compound & space group & case & method & remark & result \\
\hline
gallium(III) arsenide & - & H–Si defect pair (H$_{\mathrm{i}}$–Si$_{\mathrm{As}}$), in its lowest form at each charge & DD-r2SCAN & - & algebraically smallest eigenvalue of P$_{ij}$, the elastic dipole tensor, in the 0 charge state (positive if the crystal expands) 3.2 eV; intermediate eigenvalue of the elastic dipole tensor in charge state 0 (positive for lattice expansion) 3.2 eV; largest eigenvalue of the defect force-dipole tensor at charge 0 (positive when the defect expands the lattice) 6.2 eV \\
amorphous InGaZnO4 with 6.9 OH per nm² & - & band of the bend of OH bonded to two Zn (mixed with the bend of OH bonded to Ga; the higher in wavenumber of 2 such; one mode per cell) at the reacting site after the step O-HfCl3* + H2O → O-HfCl2(OH)* + HCl (earlier: HfCl4 binds at O-H and loses Cl as HCl), 1.2 nm² cell & PBEsol & such values missed their lab check in r2SCAN+rVV10; one small patch, and a learned potential made the glass; other bonds also changed, which the equation doesn't show; the product may have lower forms & harmonic normal-mode frequency 923 cm^-1 \\
diamond cubic Si & Fd-3m & Ga on Si's site next to interstitial Mn, charge 0, spin 2, about Cs symmetry, nucleus: Si with 4 Si at 2.33 to 2.42 Å and 1 Mn at 2.49 Å, 2.49 Å from the atom with the most spin, mean of 2 alike & DD-PBE0 on HSE06 geometries & - & N↑ − N↓ in the atom's Voronoi cell 0.052 electrons \\
reaction NH* + O* → OH* + N* on Si-terminated CoSi2(111) precovered with 9.9 N per nm² & - & 1.12 nm² cell & rev-vdW-DF2 & this method missed its lab check on clean surfaces' barriers; the surface itself rearranges; the program warned about an electronic state; the layer rearranges into a higher form than its reference, and a lower one may exist; may include a further rebuilding of the surface & change in apparent activation energy relative to the clean surface, both measured from the gas phase -2.34 eV \\
amorphous phase of In-Ga-Zn-O with 3:2:1 cation stoichiometry & - & O atom (neighbours Ga at 1.83 Å (which has 3 O), Ga at 1.88 Å (4 O), Zn at 2.01 Å (4 O); 1.74 Å from the defect) at an O vacancy (charge 0; the missing O was bonded to 1 In, 1 Ga and 1 Zn; nearest metals Zn at 2.1 Å, In at 2.3 Å, Ga at 2.5 Å, Ga at 2.6 Å and Zn at 3.2 Å) & LAK with a full core hole on r2SCAN geometries & such values missed their lab check; a learned potential made the glass & O K-edge XAS onset shift vs. the same atom in the defect-free structure -0.54 eV; shift of the intensity-weighted mean energy of the O K-edge absorption vs. the same atom with the defect absent 0.90 eV \\
amorphous Ga-Zn oxide (Ga:Zn = 1:5) & - & Zn atom (bonded to 4 O; to 3 O without the defect; 2.37 Å from the defect) at an O vacancy (charge +2; the missing O was bonded to 4 Zn; nearest metals Zn at 2.1 Å, Zn at 2.4 Å, Zn at 2.6 Å, Zn at 3.0 Å and Ga at 3.2 Å) & LAK on r2SCAN geometries & such values missed their lab check; a learned potential made the glass; includes a lasting rearrangement of the glass & ⁶⁷Zn quadrupole coupling constant (C_Q) 23.2 MHz \\
amorphous SiO2 with 4.1 OH per nm² & - & C atom (in a molecule with no bond to the surface; bonded to 2 H and 2 C; one of 2 alike) of intact adsorbed BuNH2, coverage 0.69 per nm² & PBEsol ΔSCF on r2SCAN+rVV10 geometries & not checked against measurements; one small patch, and a learned potential made the glass; the surface is metastable, as it has a lower form & core-level C 1s binding-energy shift (relative to C bonded to 2 H and 2 C in gaseous BuNH2, a mean over 2 such atoms) -0.67 eV \\
Pca2₁ Hf$_{0.5}$Zr$_{0.5}$O$_2$ with 3.12% Ga on cation sites and 1.56% F on anion sites & - & stress-free, one quasi-random Zr16Hf15GaO63F cell & LDA & not checked against measurements & bulk modulus K (VRH) 224 GPa; VRH shear modulus 110 GPa \\
substitutional Al on an In site near the amorphous Al$_2$O$_3$/amorphous In$_3$GaZn$_2$O$_8$ interface & - & 0.7 Å into the amorphous In3GaZn2O8 from interface 1, at a site bonded to 5 O & r2SCAN & one site in one model; shallow levels aren't counted & lowest-formation-energy charge state across the whole amorphous In$_3$GaZn$_2$O$_8$ band gap 0.00 e \\
Ge–O bond cleavage in Ge(OH)$_3$-OSiH$_3$ (a cluster model of SiGe oxide) by H$_3$PO$_4$ in aqueous solution & - & 6 further explicit waters, etchant at 1 mol/L, associative path & ωB97M-V/SMD//B3LYP-D4 & this method missed its lab check & electronic energy of the reactant complex relative to the isolated reactants -56.9 kJ/mol; electronic energy of the first saddle point (Ge–O bond formation) measured from the separated reactants -31.8 kJ/mol; first-intermediate (adduct) electronic energy relative to the free reactants -59.9 kJ/mol; TS2 electronic energy (H transfer, vs. free reactants) -30.7 kJ/mol; electronic energy of the adduct intermediate IM2 with respect to the separated reactants -35.0 kJ/mol; third-step (Ge–O bond scission) transition-state electronic energy relative to the reactants at infinite separation -31.4 kJ/mol \\
GaAlSb$_2$ & P$\bar{4}$m2 & Mn substitutional on Ga, an ordered alloy & DD-RSH-CAM & spin-orbit coupling matters here, and is left out; may be too deep; less sure for a partly filled d or f shell; this method missed its lab check & (−1/0) charge transition level above the VBM 0.14 eV; (−1/0) charge transition level below the CBM 1.02 eV \\
an In dangling bond (backed by two P and one O) near the interface of HfO2 on In-terminated InP(001) & - & 0.9 Å into the InP from interface 2, the lower cation-terminated (001) face of InP against HfO2, total charge 0, reaction: In• + NH3 → In-NH2 + H & r2SCAN & one path at one site in one model; the released atom ends up bonded, not free; only H's modes are counted, with one too many at the saddle; not checked against measurements & vibrational zero-point term in the forward activation barrier for ¹H -0.214 eV; ΔZPE of the forward barrier for D -0.151 eV; zero-point energy correction to the reverse barrier for hydrogen -0.071 eV; ZPVE correction to the reverse reaction barrier with D -0.050 eV; zero-point vibrational energy (ZPVE) correction to the energy of reaction, with H -0.143 eV; reaction-energy shift from zero-point motion for ²H -0.101 eV \\
hydroxylated monoclinic HfO2(-111), with 2.3 terminal OH and 2.3 bridging OH per nm² & - & band of the bend of OH bonded to two Hf (the lower in wavenumber of 2 such; 2 modes per cell) at the reacting site after the step O-H* + MoOCl4 → O-MoOCl3* + HCl, 1.3 nm² cell & rev-vdW-DF2 & not checked against measurements; other bonds also changed, which the equation doesn't show; the product may have lower forms; less sure, as it couples to atoms that were held & integrated IR absorption intensity per cell, polarised along the surface normal 16 km/mol \\
Co(CO)$_3$(NO)* → Co(CO)$_3$* + NO* over CoSi(100) terminated by Co and Si, CO precoverage 3.4 nm⁻² & - & 1.17 nm² cell & optB88-vdW//rev-vdW-DF2 & the same calculation in rev-vdW-DF2 missed its lab check on clean surfaces' barriers; an adsorbed state may be short-lived; it may split as it lands; the barrier may be too high, as the path starts above the reactants' lowest state & E$_{TS}$ − E$_{IS}$, with the adsorbed reactant as initial state 0.52 eV \\
monoclinic ZrO2 & P21/c & Mn on Zr's site, charge -1, spin 2, about C1 symmetry & HSE06 & - & sum of Mn atomic spin populations 3.85 electrons; sum of O atomic spin populations 0.11 electrons; sum of Zr atomic spin populations 0.04 electrons \\
a-In-Zn-O (cation ratio In:Zn = 1:1) & - & Zn atom (bonded to 4 O; 3.29 Å from the defect) at an O vacancy with one H 4.1 Å away (charge -1; as H on metal; the missing O was bonded to 2 In and 2 Zn; the metals nearest to the vacant site are Zn at 1.6 Å, In at 1.8 Å, In at 2.5 Å, In at 3.1 Å and Zn at 3.3 Å) & r2SCAN & not checked against measurements; a learned potential made the glass; metals trap two of the electrons, and in HSE06 such forms are almost never as stable as charge +1; without the cell's charged background, about 0.2 eV higher per unit of positive charge; with the core hole its sign may differ & Zn 1s BE shift (initial state only) vs. mean Zn BE of the defect-free film -0.08 eV; Zn 1s binding energy shift in the initial-state approximation, relative to the same atom without the defect 0.17 eV \\
Si$_{0.5}$Ge$_{0.5}$(100)-p(2×2) buckled-dimer surface, no adsorbates & - & etch step CH3Cl(g) → CH3 (on 1 Ge) + Cl (on 1 Si) (CH3Cl breaking its C-Cl bond), 1.22 nm² cell & r2SCAN+rVV10 & one random arrangement of the alloy & zero-point energy term ΔZPE in the reaction barrier from the adsorbed state -0.05 eV; vibrational zero-point correction to the saddle-point energy relative to the infinitely separated reactants -0.02 eV; zero-point energy term in the adsorption energy of the pre-reaction complex 0.03 eV; ΔZPE_rxn (separated reactants → product) -0.01 eV \\
the reaction Rh(hfac)(CO)2* → Rh(CF3C(O)CC(CF3)O)(CO)2* + H* on Rh(111) precovered with 4.5 C2H5 per nm² & - & 1.57 nm² cell, hfac: hexafluoroacetylacetonate & rev-vdW-DF2 & this method missed its lab check on clean surfaces' barriers; the barrier may be too high, as the path starts above the reactants' lowest state & E$_{TS}$ − E$_{IS}$, with the adsorbed reactant as initial state 1.57 eV; E$_{TS}$ relative to the gas-phase reactant -0.74 eV; change in apparent activation energy relative to the clean surface, both measured from the gas phase 1.28 eV \\
α-aluminium oxide & - & vacancy–Ca defect pair (V$_{\mathrm{O}}$–Ca$_{\mathrm{Al}}$), charge +2, spin 1/2, about C1 symmetry, nucleus: Ca with 8 O at 2.10 to 2.79 Å, part of the defect, 2.78 Å from the atom with the most spin & r2SCAN on HSE06 geometries & - & C$_Q$(⁴³Ca) -7.05 MHz; N↑ − N↓ in the atom's Voronoi cell -0.001 electrons \\
amorphous In-Zn oxide (In:Zn = 1:3) & - & Zn atom (bonded to 5 O; 3.64 Å from the defect) at interstitial H (charge -1; as H on metal; nearest metals Zn at 1.6 Å, Zn at 1.7 Å, Zn at 2.7 Å, In at 2.9 Å and Zn at 3.2 Å) & r2SCAN & such values missed their lab check; a learned potential made the glass; usually not the lowest form at this charge; includes a lasting rearrangement of the glass & ⁶⁷Zn quadrupole coupling constant (C_Q) 28.7 MHz; electric field gradient asymmetry parameter 0.54 \\
[Mn(NO$_3$)$_2$(H$_2$O)$_4$](aq) & - & pentagonal bipyramidal, sextet, ligand bound by 3 O; ligand, in any protonation state: nitrate & ωB97M-V/SMD//B3LYP-D4 with no outer waters & - & lowest Wiberg bond order from Mn to the ligand's O 0.10; max Mn–O(ligand) WBI 0.12; lowest Mn–OH2 Wiberg bond index 0.14; max. WBI(Mn–OH2) 0.16 \\
amorphous phase of In-Ga-Zn-O with 2:3:1 cation stoichiometry & - & O atom (bonded to 1 In, 2 Ga and 1 Zn; 3.05 Å from the defect) at an O vacancy holding one H (charge -1; as H on metal; the missing O was bonded to 1 In, 1 Ga and 2 Zn; nearest metals Zn at 1.8 Å, Zn at 1.9 Å, Ga at 2.1 Å, In at 2.4 Å and In at 3.4 Å) & HSE06 on r2SCAN geometries & such values missed their lab check; a learned potential made the glass; metals trap two of the electrons, and in HSE06 such forms are almost never as stable as charge +1 & electric quadrupole coupling constant C_Q of the O-17 nucleus 4.50 MHz \\
a-In-Zn-O (cation ratio In:Zn = 1:5) & - & O atom (neighbours Zn at 1.96 Å (which has 4 O), Zn at 1.99 Å (4 O), Zn at 2.00 Å (4 O), In at 2.12 Å (5 O)), defect-free, quenched sample 5, 1 eV broadening, energy scale calibrated to ZnO's measured peak & r2SCAN with half a core hole & not checked against measurements; a learned potential made the glass & O K-edge absorption cross section at the 1st of 3 peaks 0.86 Mb; O K-edge XANES peak height (absolute cross section, 2nd of 3 peaks) 0.88 Mb; oxygen K-edge X-ray absorption cross section at peak 3 of 3 0.93 Mb \\
amorphous phase of In-Ga-Zn-O with 2:1:1 cation stoichiometry & - & Zn atom (bonded to 5 O; to 4 O without the defect; 2.50 Å from the defect) at two interstitial H from a split H2 (charge 0; as one H on metal and a hydroxyl; the metals nearest to either H are In at 1.7 Å, Zn at 2.5 Å, Ga at 2.6 Å, In at 2.6 Å and Ga at 3.0 Å) & LAK on r2SCAN geometries & such values missed their lab check; a learned potential made the glass; the structure isn't a minimum in HSE06; the sign means little, as η is near 1 & ⁶⁷Zn quadrupole coupling constant (C_Q) -13.4 MHz \\
BSG (Si$_{30}$B$_8$O$_{72}$, B:Si = 4:15) & - & reaction Si-O + NH3 → Si-NH2 + H-O of one molecule with one Si-O bond, lowest found in a search over such bonds & PBE0-D3(BJ) on r2SCAN+rVV10 geometries & the same calculation in r2SCAN+rVV10 missed its lab check on reaction energies; the glass is a bond-switching model & product-state energy with the free molecule plus empty glass as the zero of energy (negative = more stable) -0.35 eV \\
amorphous phase of In-Ga-Zn-O with 3:1:2 cation stoichiometry & - & Ga atom (bonded to 5 O; 3.68 Å from the defect) at an O vacancy (charge +2; the missing O was bonded to 1 In, 2 Ga and 1 Zn; nearest metals Zn at 2.2 Å, Ga at 2.3 Å, Ga at 2.4 Å, In at 2.5 Å and Zn at 3.4 Å) & LAK on r2SCAN geometries & such values missed their lab check; a learned potential made the glass & C_Q(⁷¹Ga) 14.7 MHz \\
amorphous In-Ga oxide (In:Ga = 1:2) & - & O atom (bonded to 2 Ga at 1.79 to 1.80 Å), defect-free, quenched sample 8 & r2SCAN & such values missed their lab check; a learned potential made the glass; the sign means little, as η is near 1 & electric quadrupole coupling constant C_Q of the O-17 nucleus 4.67 MHz; electric field gradient asymmetry parameter 0.93 \\
GaN & P63mc & recoiling N atom, wurtzite structure, bonded to 4 Ga, 192-atom cell at 0 K, kicked along [0.45 -1 0.55 0.56], 32° from pointing at a bonded neighbour, on a line that passes 1.0 Å from the Ga atom 1.6 Å ahead & r2SCAN molecular dynamics & - & peak displacement of the struck atom (11.9 eV recoil) 1.44 Å; peak displacement of the struck atom (14.3 eV recoil) 1.73 Å; peak displacement of the struck atom (15.7 eV recoil) 2.46 Å; peak displacement of the struck atom (17.2 eV recoil) 2.87 Å \\
nickel disilicide & Fm$\bar{3}$m & Li substitutional on Ni & PBEsol on r2SCAN geometries & not checked against measurements & defect formation energy of dissolved Li, chemical potentials fixed by bulk Li and bulk Ni 2.61 eV \\
clean Ta(110) & - & reaction C5H5* → C5H4* + H* (ligand's decomposition on a metal; following CpH → C5H5* + H), 1.23 nm² cell & transition-state theory on r2SCAN+rVV10 & - & base-10 logarithm of the barrier-crossing rate constant in s⁻¹ at 100 °C 5.0; base-10 logarithm of the barrier-crossing rate constant in s⁻¹ at 200 °C 6.8; base-10 logarithm of the barrier-crossing rate constant in s⁻¹ at 300 °C 8.0; base-10 logarithm of the barrier-crossing rate constant in s⁻¹ at 400 °C 8.8 \\
polar o-Hf$_{0.5}$Zr$_{0.5}$O$_2$ co-doped on the cation sublattice with Ba (6.25%) and W (6.25%) & - & stress-free, one quasi-random Hf14Zr14Ba2W2O64 cell, single domain, axis 1 the long one and 3 along the polarization as counted from fluorite & PBEsol & not checked against measurements & stiffness coefficient C44 74 GPa; stiffness coefficient C55 65 GPa; stiffness coefficient C66 98 GPa \\
VSi2 & P6222 & B trapped at a vacancy of Si, B next to 5 Si and 5 V, including the vacancy's formation, B taken from B2H6 with release of H2, removed Si referred to the pure element & r2SCAN+rVV10 on rescaled r2SCAN geometries & not checked against measurements & solution energy E$_{sol}$ excluding zero-point energy 1.36 eV; zero-point-corrected dissolution energy (zero-point term from r²SCAN) 0.97 eV \\